Task: estimate the PET-OMat-S (machine-learned potential) result for RuWO5 (space group Amm2).
Answer: volume 13.4 Å³ per atom

Task: estimate the MACE-MPA-0 (machine-learned potential) result for Ti4Si3Ge (space group Fmmm) (-1.2% uniaxial deformation along [001]).
Answer: volume 14.8 Å³ per atom